According to DFT-r2SCAN, the complex of substitutional Pt_Ni with off-centre N_Ni in NiSi (nickel monosilicide) [Pnma] (MnP type structure, 96-site supercell, 3.45 Å apart, on lattice sites 3.34 Å apart, sharing 1 host neighbour, N beside 3 Si and 1 Ni) has a d_min(N-Si) of 1.80 Å and an offset Δr(N) from the lattice site of 1.03 Å.